Simulation summary

We ran HSE06+D3 on orthorhombic CS2 (Cmce) and found that its calculated E_gap is 4.26 eV.
We ran EAM (force field) on hexagonal intermetallic ZrAu2Al (P63/mmc) ((0001) in-plane biaxial strain of -0.8%) and found that its cell volume per atom is 20.1 Å³/atom.
When Sc6As4SeS (C2) is calculated with GGA-PBEsol, the ΔHf is -1.59 eV atom⁻¹.
When orthorhombic Al4PAs3 (Amm2) is calculated with r²SCAN, the electron effective mass m* is 0.31 m0.
When monoclinic C2HgN2Se2 (P21/c) (-1% [010] uniaxial strain) is calculated with HSEsol, the calculated minimum vertical band gap is 3.300 eV.
When orthorhombic intermetallic Fe5Co5PtNi (Imm2) ((001) in-plane biaxial strain of +0.5%) is calculated with MACE-MPA-0 (machine-learned potential), the E_strain is 0.245 meV per atom and the direction-averaged in-plane stress σip (positive for tension) is 0.651 GPa.
We ran PET-OMat-S (machine-learned potential) on tetragonal intermetallic U2RhIn8 (P4/mmm) (remark: not the ground state) and found that its cell volume per atom is 24.1 Å³/atom.
When trigonal titanium zirconium bismuth phosphide Ti3ZrBi2P2 (P3m1) (lattice fixed to that of Hf3ZrBi2P2) is calculated with r²SCAN, the bulk elastic modulus is 72 GPa.
We ran GGA-PBEsol on CaRhCoP2 (I-4m2) (+1.5% biaxial strain in the (100) plane) and found that its lattice parameter c is 9.692 Å, its mass density is 5.931 g/cm³, its mean nearest-neighbour (NN) spacing is 2.435 Å, its smallest first-neighbour distance of calcium is 3.000 Å, its longest Ca–X distance (X = first-shell neighbor) is 3.130 Å and its lattice strain perpendicular to the (100) planes is -0.930 %.
We ran r²SCAN on triclinic barium strontium yttrium oxide BaSrY2O5 (P-1) ((001) in-plane biaxial strain of -0.75%) and found that its E_strain is 1.050 meV per atom and its direction-averaged in-plane stress σip (positive for tension) is -1.198 GPa.
We ran r²SCAN on La2MnRu3As4 (P-4m2) (on the lattice of La2MnCo3As4) and found that its near-Fermi-level density of states (DOS, window half-width ≈ 0.2 eV) is 0.635 states/eV per atom, its spin polarization near the Fermi level is -0.25 % and its highest spin magnetic moment among all atomic sites is 3.557 μ_B.
We ran r2SCAN+D3(BJ)-ATM on triclinic C6H11NO2 (P-1) (+0.5% [010] uniaxial strain) (remark: doubtful: a label or description may not fit the structure that was computed) and found that its calculated E_gap is 5.36 eV.
When tetragonal zirconium molybdenum silicide Zr5MoSi4 (P4/m) is calculated with optB88-vdW (remark: doubtful: it includes the strain energy of another functional's geometry), the ΔHf is -0.79 eV atom⁻¹.
When Mg3PN3 (P63/mmc) (at 3 GPa) is calculated with AM05, the cell volume per atom is 13.0 Å³/atom.
When tetragonal copper zirconium phosphide CuZrP2 (P4/nmm) (at a pressure of 1.5 GPa) is calculated with r²SCAN, the calculated E_gap is 0.00 eV.
We ran r2SCAN-L on orthorhombic intermetallic Hf4RhCu (Cmmm) and found that its cell volume per atom is 18.7 Å³/atom.
We ran GGA-PBEsol on NaNbSe2 (P-6m2) (on the lattice of NaNbS2) and found that its calculated minimum vertical band gap is 1.265 eV.
When tetragonal indium aluminum selenide In2AlSe4 (I-4) ((001) in-plane biaxial strain of +0.75%) is calculated with r²SCAN, the unit cell dimension a is 6.182 Å, the lattice parameter c is 10.77 Å, the mass density is 4.619 g/cm³, the mean nearest-neighbour (NN) spacing is 2.491 Å, the smallest first-neighbour distance of indium is 2.608 Å and the longest In–X distance (X = first-shell neighbor) is 2.834 Å.
When tetragonal In2Ga3As4Sb (I-4m2) is calculated with SCAN, the calculated E_gap is 0.00 eV.
We ran WC on tetragonal manganese gallium germanide MnGaGe (P4/nmm) ((001) in-plane biaxial strain of +3.6%) and found that its cell volume per atom is 15.3 Å³/atom.
We ran GGA-PBEsol on orthorhombic intermetallic LiMgIr4Sn4 (Pmm2) (+1.5% biaxial (001) strain at constant perpendicular cell length) (remark: doubtful) and found that its E_strain is 7.218 meV per atom.
When YCuZnAl2 (I4mm) is calculated with WC (remark: doubtful: it includes the strain energy of another functional's geometry), the ΔHf is -0.46 eV atom⁻¹.
We ran SevenNet-0 (machine-learned potential) on orthorhombic lanthanum platinum silicide LaPtSi2 (Cmcm) and found that its cell volume per atom is 19.9 Å³/atom.
When monoclinic C10H10I4N2Zn (P21/c) is calculated with HSE06+D3(BJ) (remark: doubtful: the cell isn't fully relaxed), the electron effective mass m* is 4.60 m0.